Calculated properties

| Crystal | Space group | System | Theory | Remark | Result |
|---|---|---|---|---|---|
| elementary step Mo(NH3)(CO)5* → Mo(NH3)(CO)4* + CO* on the Mo/N termination of β-Mo2N(001) | - | - | harmonic transition-state theory on rev-vdW-DF2 | this method missed its lab check on barriers; an earlier saddle may be higher; the saddle is mainly another motion than the bond's breaking | log10 of the forward rate constant in s⁻¹ (200 °C) 7.9; log10 of the forward rate constant in s⁻¹ (300 °C) 8.8; log10 of the forward rate constant in s⁻¹ (400 °C) 9.4; log10 of the backward rate constant in s⁻¹ (300 °C, per site at unit coverages) -1.7 |
| amorphous In-Zn oxide (In:Zn = 5:1) | - | O atom (of a hydroxyl; neighbours In at 2.17 Å (which has 6 O), In at 2.17 Å (5 O), In at 2.18 Å (5 O); H at 1.048 Å; 1.05 Å from the defect) at interstitial H (charge -1; as a hydroxyl; nearest metals In at 2.7 Å, In at 2.8 Å, In at 2.8 Å, In at 2.8 Å and In at 2.9 Å) | LAK on r2SCAN geometries | such values missed their lab check; a learned potential made the glass; metals trap two of the electrons, and in HSE06 such forms are almost never as stable as charge +1; includes a lasting rearrangement of the glass | quadrupole coupling C_Q of ¹⁷O -2.22 MHz; field-gradient asymmetry η 0.39 |
| amorphous In-Ga-Zn-O (In:Ga:Zn = 2:3:1) | - | O atom (bonded to 2 In and 2 Ga; 2.71 Å from the defect) at an O vacancy (charge +2; the missing O was bonded to 1 In and 2 Ga; nearest metals In at 2.2 Å, Ga at 2.2 Å, Ga at 2.3 Å, In at 3.4 Å and Zn at 3.4 Å) | r²SCAN | such values missed their lab check; a learned potential made the glass | quadrupole coupling C_Q of ¹⁷O 3.94 MHz; field-gradient asymmetry η 0.68 |
| initially pristine wurtzite ZnO(10-10) with HF adsorbed at 8.9 nm⁻² | - | 1.34 nm² surface cell | rev-vdW-DF2//r2SCAN+rVV10 | a rebuilt layer, which a real surface needn't reach | shift of the vacuum level from the unmodified surface (against the potential deep in the slab) 0.57 eV |
| yttrium-doped Hf0.5Zr0.5O2 in the polar Pca2_1 phase, Y on 6.25% of cation sites with compensating V_O on 1.56% of O sites | - | (001)-oriented film at -1% epitaxial strain, biaxial, one Hf15Zr15Y2O63 special quasirandom structure, uniform switching through the Pbcm phase, oxygen ions passing through the cation planes | r2SCAN+rVV10 | - | volume per cation site (at the transition state) 32.89 Å³; calculated band gap (at the transition state) 3.9 eV |
| the gas-phase dissociative electron attachment e⁻ + BCl(NH3) → BCl⁻ + NH3 | - | - | CCSD(T)//ωB97X-D3(BJ) | not checked against measurements | thermochemical threshold energy at 0 K 0.28 eV |
| amorphous In-Ga-Zn oxide (In:Ga:Zn = 4:1:1) | - | In atom (bonded to 5 O; to 6 O without the defect; 2.60 Å from the defect) at an O vacancy holding one H (charge +1; as H on metal; the missing O was bonded to 4 In; nearest metals In at 2.0 Å, In at 2.3 Å, In at 2.6 Å, In at 2.6 Å and In at 3.5 Å) | r²SCAN | not checked against measurements; a learned potential made the glass; without the cell's charged background, about 0.2 eV higher per unit of positive charge; with the core hole its sign may differ | initial-state In 1s binding-energy shift (relative to its element's mean in the defect-free film) 0.20 eV; initial-state In 1s binding-energy shift (relative to the same atom without the defect) 0.25 eV |
| Al3Ti | I4/mmm | Ti interstitial, Ti–Al split dumbbell centred on an Al site, aligned close to ⟨001⟩, Al3Ti-type (D0_22) structure | r²SCAN | - | relaxation volume (108-site supercell) 27.6 Å³ |
| CH3NC(CH2)N* dissociation to CH2CN* + CH3N* on RuAl(100)-Al | - | - | RPBE//rev-vdW-DF2 | not checked against measurements | reaction energy (each species adsorbed separately) 0.93 eV |
| Ga-doped monoclinic Hf0.5Zr0.5O2 (P21/c) with Ga on 6.25% of cation sites and charge-compensating vacancies on 1.56% of O sites | - | in-plane cell vectors of the polar phase's (001) plane scaled by -3% biaxial strain, own orientation of lowest energy, one special quasi-random Hf15Zr15Ga2O63 cell | LDA | not checked against measurements | shortest edge of the pseudocubic cell 4.836 Å; middle edge of the pseudocubic cell 5.030 Å; longest edge of the pseudocubic cell 5.350 Å |
| gas-phase dissociative ionization e⁻ + SiH2(thf) → SiH(thf)⁺ + H + 2 e⁻ | - | thf: tetrahydrofuran | ωB97M-V//ωB97X-D3(BJ) | not checked against measurements | thermochemical threshold energy at 0 K 8.85 eV |
| coincidence interface of tetragonal MoSi2(110) with N-terminated TiN(111) | - | 4:9 coincidence cell, rotation angle 0.1°, TiN strained by 0.9% and 0.6% | r²SCAN | an idealized interface; a lower structure may exist | shortest Mo-N distance across the interface 2.11 Å; shortest Mo-Ti distance across the interface 2.66 Å; shortest Si-N distance across the interface 1.81 Å; shortest Si-Ti distance across the interface 2.41 Å |